alpha-quartz silica, C substitutional on Si, q = +1, point group C1 / RPBE at r2SCAN's lattice / average C–O bond length over 3 bonds to the defect C 1.294 Å